Computed values

rev-vdW-DF2 run on the reaction CH3C(C)C(C)CH3* → CH3C(C)CCH3* + C* on Ru(0001) (remark: not checked against measurements) finished: reaction energy relative to isolated adsorbed species, without coadsorbate interactions = 0.37 eV
r2SCAN+rVV10//rev-vdW-DF2 run on H-elimination step cyclo[C(CCH)CHCH(O)CHCHCH]* → cyclo[C(CC)CHCH(O)CHCHCH]* + H* on an Mo(111) slab (remark: not checked against measurements) finished: reaction energy relative to isolated adsorbed species, without coadsorbate interactions = -0.64 eV